First-principles data

Within r2SCAN+rVV10, a gain peak (mostly the scissor of NH2 bonded to Hf) in the infrared difference spectrum (after less before, reacting groups only, field normal to the surface, 20 cm-1 line width) of the step N-HfCl2(NH2)* + NH3 → N-HfCl(NH2)2* + HCl (earlier: HfCl4 binds at N-H and loses Cl as HCl, then NH3 replaces the grafted group's Cl with NH2, releasing HCl) on (0001) surface of β-Si$_{3}$N$_{4}$ bearing 6.0 NH$_{2}$ and 6.0 NH per square nanometer (slab model with a cell area of 1.5 nm²) (remark: such values missed their lab check in r2SCAN+rVV10; the product may have lower forms) is found to have a harmonic frequency of 1546 1/cm.
Within r2SCAN+rVV10, a gain peak (mostly the O-H stretch of weakly hydrogen-bonded OH bonded to Si) in the infrared difference spectrum (after less before, reacting groups only, field normal to the surface, 20 cm-1 line width) of the step O-H* + Hf(MeCp)2Me(OMe) → O-Hf(MeCp)2Me* + MeOH on hydroxylated α-cristobalite SiO$_{2}$(101) (single silanols, 4.9 OH/nm²) (slab model with a cell area of 1.6 nm²) (remark: such values missed their lab check in r2SCAN+rVV10; the product may have lower forms) is found to have a harmonic frequency of 3739 1/cm.
Within rev-vdW-DF2, the band of the symmetric C-H stretch of CH3 bonded to C (one mode per cell) at the reacting site before the step O-H* + O-ZnEt* → (O)2Zn* + C2H6 (earlier: ZnEt2 binds at O-H and loses Et as C2H6) on a-InGaZnO$_{4}$ (6.9 OH/nm²) (slab model with a cell area of 1.2 nm²) (remark: such values missed their lab check in r2SCAN+rVV10; one small patch, and a learned potential made the glass) is found to have a harmonic frequency of 2916 1/cm.
Within PBEsol at r2SCAN's lattice, Si-site Mg complexed with Si-site vanadium in 4H-silicon carbide (4H polytype, charge +1, Cs symmetry, local vibrational mode: the 3rd highest of 4, mostly of atoms other than the defect's Mg, in a phonon gap) (remark: its lab check passed, but had no case like this) is found to have a harmonic vibrational frequency of 642 1/cm.